Calculated properties

We ran r2SCAN, static, by perturbation theory on NaSb3O4I2 in P1 and found that its static powder SHG coefficient is 11.39 pm/V and its static SHG coefficient d for parallel polarizations in the optimal direction is 17.70 pm/V. We ran r2SCAN on RbNbOI4 in C2 and found that its electron band mass is 1.78 m_e. We ran r2SCAN on NaSbP2S6 in P21 (remark: without LO-TO splitting) and found that its highest-frequency Γ mode without LO–TO splitting is 672 cm^-1. When tin(II) iodide (SnI2) in P-3m1 is calculated with r2SCAN+rVV10, the hole effective mass in the heaviest direction is 1.25 m_e, the energy separation to the next band at the valence band maximum is 1.42 eV, the minimum energy separation to the next conduction band for states near the CBM is 0.69 eV, the minimum splitting between the top two valence bands near the VBM is 1.30 eV and the average in-plane me* is 0.26 m_e. We ran r2SCAN on Heusler ScAu2Al and found that its magnetic moment per atom is 0.00 μ_B/atom. We ran r2SCAN+rVV10 on Li4ZnSi2 in R-3m (wavelength: 633, thickness: 10) and found that its reflectance difference between polarizations at 633 nm is 1 points. We ran PBEsol on MgPtSn in F-43m (wavelength: 633, thickness: 10) and found that its CIELAB b* is 52, its chroma C* is 52, its flat-surface solar absorptance is 26 %, its luminous transmittance in daylight (10 nm film) is 64 %, its hyperbolic bandwidth is 0.00 eV and its reflectance difference between polarizations at 633 nm is 0 points. When Rb2HgTe2 in Ibam is calculated with GW (G0W0 from r2SCAN), the calculated energy band gap is 2.61 eV. We ran r2SCAN on NaZrMnH6 in P3m1 and found that its E_f is -0.24 eV/atom. We ran LDA on tellurium tetrachloride (TeCl4) in I41/amd and found that its attenuation length at a wavelength of 30.4 nm from time-dependent DFT is 61.6 nm, its attenuation length at a wavelength of 58.4 nm from time-dependent DFT is 11.1 nm, its 30.4 nm reflectivity calculated with time-dependent DFT is 0.25 %, its 58.4 nm reflectivity calculated with time-dependent DFT is 10.2 % and its absorption length ratio L_abs(30.4 nm)/L_abs(58.4 nm) is 5.6. When Sc5Tl3 in I4/mcm is calculated with r2SCAN, the maximum local moment m_max is 0.17 Bohr magnetons, the saturation magnetization is 0.08 T, the magnitude of the spin polarisation P at the Fermi energy is 71 % and the energy advantage of parallel spin alignment over the best alternative arrangement is 16 meV per magnetic atom. We ran r2SCAN+rVV10 on Tl4SnSe3 in I4cm and found that its volumetric mass density is 8.47 g/cm³, its energy relative to the most stable decomposition products is 16 meV/atom and its E_coh is 3.03 eV/atom. In experiments on Tl4SnSe3 (P4/ncc), the density is 8.25 g/cm³ (directly measured).